First-principles data

r2SCAN+rVV10 run on α-cristobalite SiO2(101) with 4.9 NH2 per nm², band of the antisymmetric C-H stretch of CH3 bonded to C (5 modes per cell) at the reacting site after the step N-H* + Hf(NEtMe)4 → N-Hf(NEtMe)3* + HNEtMe, 1.6 nm² cell (remark: not checked against measurements; one of several forms of this termination; the product may have lower forms) finished: infrared intensity per cell for polarization perpendicular to the surface = 34 km/mol
rev-vdW-DF2 run on Si(001)-(2×1) slab with the remaining surface sites passivated by hydrogen, band of the symmetric stretch of H bonded to B and Si (mixed with the antisymmetric stretch of H bonded to B and Si; one mode per cell) at the reacting site after the step B2H6(g) → BH3* + BH3(g) (at the two atoms of one dimer (bare Si and bare Ge)), 2.4 nm² cell (remark: not checked against measurements; the product may have lower forms) finished: infrared intensity per cell for polarization perpendicular to the surface = 9.2 km/mol
PBEsol run on bare β-Si3N4(0001), band of the C-H stretch of CH3 bonded to N (the 3rd highest in wavenumber of 3 such; one mode per cell) at the reacting site after the step Hf(NEtMe)4 → Hf(NEtMe)3* + NEtMe*, 1.5 nm² cell (remark: not checked against measurements; the product may have lower forms; rough, from few k-points) finished: absolute IR intensity A per cell (E ∥ surface, both directions summed) = 99 km/mol